formula, symmetry, system, theory, remark, result
HgSnAs2, I-42d, "Ge substituting for Sn, 1 in 8", r²SCAN, -, substitutional energy 0.26 eV
φ-AgIn2, -, "(100)-oriented surface, 10.2 Å film", HSE06, -, DOS within ~0.2 eV of EF 0.371 states/eV per atom
wurtzite ZnTe, P63mc, "Sc substituting for Zn, 1 in 18", HSE06, doubtful: it includes the strain energy of another functional's geometry, substitutional energy 0.02 eV
Zn3V2O8, Cmce, "Pt_V, 1 in 4", r²SCAN, -, unit cell dimension a 6.076 Å; cell parameter along the b axis 11.62 Å; unit-cell parameter c 8.314 Å; average nearest-neighbor distance at the 4-coordinate dopant site 1.947 Å; change in average atomic volume 1.915 %